Calculated properties

Q: What does r²SCAN give for Ge2 Hf1 La2 Zr1 in C2/m?
A: The DOS within ~0.4 eV of E_F is 1.175 states/eV per atom, the highest phonon frequency at q = 0 for the cell used in the calculation is 193.6 cm⁻¹ and the LaZrGe–LaHfGe mixing energy (I4/mmm endmembers as reference) is 1.050 meV/atom.

Task: estimate the HSE result for Co1 Ni3 Sc6 Zn2 in I4mm.
Answer: DOS within ~0.4 eV of E_F 0.488 states/eV per atom

Q: What does r²SCAN give for Ta3Ni in Pm-3n (remark: doubtful: the average over energy may be far from the value at the Fermi level itself, and can even change the other way)?
A: The DOS within ~0.4 eV of E_F is 0.971 states/eV per atom.

Task: estimate the r²SCAN result for Ag1 Au1 Cu1 Sb1 Se4 in I-4.
Answer: DOS within ~0.4 eV of E_F 0.361 states/eV per atom, highest phonon frequency at q = 0 for the cell used in the calculation 201.0 cm⁻¹ and Ag2CuSbSe4–Au2CuSbSe4 mixing energy (I-42m endmembers as reference) 1.505 meV/atom

Task: estimate the PBEsol+SOC result for Pd3 Sc2 Ti1 in P2/m.
Answer: DOS within ~0.4 eV of E_F 0.974 states/eV per atom

Task: estimate the r²SCAN result for Au1 In4 Pt1 Sc6 in I4/mmm.
Answer: DOS within ~0.4 eV of E_F 0.691 states/eV per atom

Task: estimate the rVV10 result for Ag1 Be1 Cu1 Ge1 Te4 in I-4.
Answer: DOS within ~0.4 eV of E_F 0.313 states/eV per atom

Q: What does vdW-DF-cx give for HfSc3Pd2Au6 in I4mm?
A: The DOS within ~0.4 eV of E_F is 0.400 states/eV per atom.

Task: estimate the GGA-PBEsol result for Nb6RhAu in Pm-3.
Answer: DOS within ~0.4 eV of E_F 1.007 states/eV per atom, shear modulus (VRH average) 86.61 GPa, Young's modulus (Voigt–Reuss–Hill average) 228.6 GPa, highest phonon frequency at q = 0 for the cell used in the calculation 280.8 cm⁻¹, Nb3Rh–Nb3Au mixing energy (Pm-3n endmembers as reference) -1.813 meV/atom and Poisson's ratio (Hill) 0.320

Q: What does GGA-PBEsol give for TaNbW10 in P-1?
A: The DOS within ~0.4 eV of E_F is 0.405 states/eV per atom.

Task: estimate the GGA-PBEsol result for MgLu3O in R-3m (on the lattice of MgGd3O).
Answer: DOS within ~0.4 eV of E_F 0.761 states/eV per atom and highest phonon frequency at q = 0 for the cell used in the calculation 285.0 cm⁻¹

Task: estimate the HSEsol result for Cr4 Ni1 in Fmmm.
Answer: DOS within ~0.4 eV of E_F 0.570 states/eV per atom

Task: estimate the LDA result for Co2Al3Si in Pn-3m.
Answer: DOS within ~0.4 eV of E_F 0.606 states/eV per atom and CoSi2–CoAl2 mixing energy (Fm-3m endmembers as reference) -11.59 meV/atom

Task: estimate the r²SCAN+SOC result for Nb1 Pt4 in I4/m.
Answer: DOS within ~0.4 eV of E_F 0.900 states/eV per atom

Q: What does vdW-DF2 give for Ge2 La1 N1 Ru2 in Fmmm?
A: The DOS within ~0.4 eV of E_F is 0.547 states/eV per atom.

Task: estimate the vdW-DF-cx result for VF3 (vanadium trifluoride) in Pm-3m.
Answer: DOS within ~0.4 eV of E_F 0.594 states/eV per atom, spin polarisation near the Fermi level 99.99 % and largest local spin magnetic moment μ_spin 1.844 μ_B